Computed values

## initially bare wurtzite ZnO(10-10) slab with 1.5 adsorbed HF per nm², cell area 1.34 nm²
r2SCAN+rVV10 results
remark: from a provisional projection
back-bond strength as mean ICOHP before modification, O–Zn bonds that stay intact at surface O bonding to 1 added H: -2.56 eV
back-bond strength as mean ICOHP after modification, intact O–Zn bonds of surface O bonded to 1 added H: -1.81 eV